DFT results

| Crystal | Case | Functional | Remark | Result |
|---|---|---|---|---|
| low-density amorphous InGaZnO4 (5.53 g/cm³) | O atom (bonded to 1 Ga and 3 Zn; 3.05 Å from the defect) at an O vacancy holding two H (charge 0; as two H on metals; the missing O was bonded to 1 In and 2 Ga; nearest metals Ga at 1.6 Å, In at 2.2 Å, Ga at 2.5 Å, Zn at 2.9 Å and Ga at 3.6 Å) | r²SCAN | such values missed their lab check; a learned potential made the glass | ¹⁷O NMR quadrupolar coupling parameter C_Q -1.46 MHz; η (EFG) 0.84 |
| dehydrated amorphous SiO2 with strained, exposed Si sites and 1.4 free OH/nm² | O atom (in C2H4O; bonded to C, and to Si of the surface) of reacted MeCHO (inserted into a surface Si-O bond), coverage 0.69 per nm² | r2SCAN ΔSCF on r2SCAN+rVV10 geometries | not checked against measurements; one small patch, and a learned potential made the glass; the surface is metastable, as it has a lower form; other products may be lower | core-level O 1s binding-energy shift (relative to O bonded to C in gaseous MeCHO) -0.48 eV; initial-state part of the O 1s shift (relative to O bonded to C in gaseous MeCHO) 0.80 eV; final-state (screening) part of the O 1s shift (relative to O bonded to C in gaseous MeCHO) -1.28 eV |